Compound, Symmetry, System, Functional, Remark, Result
Pd2NiLa3Mg3, P-62m, "(10-10) biaxial strain, ε = +1%", r2SCAN meta-GGA, -, V/N 23.7 Å3/atom
SnHf2SSe5, P3m1, "(0001) biaxial strain, ε = -2%", HSE06+D3, -, computed bandgap 0.86 eV
ZnTl2F4, I4/mmm, -, HSEsol, -, threshold energy for strong absorption (10 per micrometer) 5.003 eV; reflectance at 589 nm 8.996 %; 589 nm refractive index 1.857; extinction coefficient at 589 nm 0.000; 193 nm refractive index 1.928; extinction coefficient at 193 nm 1.129
Sc2OS2, P4/nmm, -, TM, -, density of states within about 0.2 eV of the Fermi energy 0.184 states/eV per atom
TaMg2Se3, P-3m1, -, r2SCAN meta-GGA, -, crystal density 6.693 g cm⁻³; average nearest-neighbor distance 2.677 Å; a-axis length 3.645 Å; c 10.06 Å; mean distance between the selenium site and the 6 closest atoms 2.691 Å
AgCu4CoSn2, Pmm2, "+2% biaxial strain in the (010) plane, other dimensions held", SevenNet-l3i5 (machine-learned potential), -, energy relative to the unstrained structure 8.530 meV/atom; average in-plane stress (σ_xx + σ_yy)/2 (tensile > 0) 4.338 GPa
CuSbSe, Pmn2_1, -, MACE-MPA-0 (machine-learned potential), -, V/N 21.7 Å3/atom
ReTa2S4Se2, P3m1, -, r²SCAN+D3(BJ), doubtful, spin polarization around the Fermi energy -7.84 %